* alpha-Al2O3 (space group #167), Pt_Al, charge -2, spin 1/2, about C1 symmetry, nucleus: Al with 6 O at 1.86 to 1.97 Å, 4.59 Å from the atom with the most spin: DD-PBE0 on HSE06 geometries (remark: this charge is never the stable one; the isotropic part lacks core polarization) ²⁷Al isotropic hyperfine coupling constant 5.84 MHz, ²⁷Al anisotropic hyperfine constant b (A∥ = a + 2b) 0.54 MHz
* w-AlN, Zn_Al-C_N associate, charge -1, spin 1/2, about C3v symmetry, nucleus: Al with 4 N at 1.85 to 1.90 Å, 3.74 Å from the atom with the most spin, mean of 6 alike: DD-PBE0 on HSE06 geometries (remark: the isotropic part lacks core polarization) ²⁷Al isotropic hyperfine coupling constant -1.20 MHz, ²⁷Al anisotropic hyperfine constant b (A∥ = a + 2b) 0.32 MHz